## gaseous [(ZnBr2)2]⁻, doublet, rearranged, anion of: zinc dibromide dimer
ωB97X-D3(BJ) results
Zn–Zn distance: 2.833 Å
minimum Zn-Br distance: 2.322 Å